Computed values

| Compound | Case | Theory | Remark | Result |
|---|---|---|---|---|
| porous organosilicate glass (SiCOH) with a CH3:Si ratio of 2:3 (Si27C18O45H54 model) | reaction Si-CH3 + HBr → Si-Br + CH4 of one molecule with one Si-CH3 bond, for one 1.84 Å Si–C bond selected for low transition-state energy, attacked Si coordinated by 3 O and 1 C, leaving C by 3 H and 1 Si, at 111°, 111° and 111° to the breaking bond | transition-state theory on r²SCAN+rVV10 | not checked against measurements; the glass is a bond-switching model; no tunnelling or back reaction | log10 of the prefactor in s⁻¹ (including the zero-point term, 900 °C) 12.2 |
| amorphous GeO2 network | reaction Ge-O + HCl → Ge-Cl + H-O of one molecule with one Ge-O bond, representative scissile bond of 1.74 Å, attacked Ge center 4-fold coordinated by O, departing O 2-fold by Ge with a bond angle of 127° | transition-state theory on r²SCAN+rVV10 | not checked against measurements; a learned potential made the glass; other bonds change too; rough, as the saddle's unstable mode wasn't resolved; the attacked bond doesn't fully break; a higher saddle may lie on the way; no tunnelling or back reaction | log10 of the prefactor in s⁻¹ (including the zero-point term, 25 °C) 9.6; log10 of the rate constant in s⁻¹ (once the molecule is beside the bond, 400 °C) 3.1; log10 of the rate per bond in s⁻¹ (in equilibrium with the gas at 1 bar, 400 °C) -0.3; log10 of the prefactor in s⁻¹ (including the zero-point term, 400 °C) 10.3; log10 of the rate constant in s⁻¹ (once the molecule is beside the bond, 900 °C) 6.3; log10 of the rate per bond in s⁻¹ (in equilibrium with the gas at 1 bar, 900 °C) 2.0 |
| amorphous SiO2 of low density | reaction Si-O + NH3 → Si-NH2 + H-O of one molecule with one Si-O bond, at one 1.63 Å bond picked for a low transition state and for a low product, with the attacked Si bonded to 4 O, and the leaving O to 2 Si at an angle of 160° to the bond | transition-state theory on r²SCAN+rVV10 | not checked against measurements; the glass is a bond-switching model; no tunnelling or back reaction | log10 of the prefactor in s⁻¹ (including the zero-point term, 900 °C) 13.1 |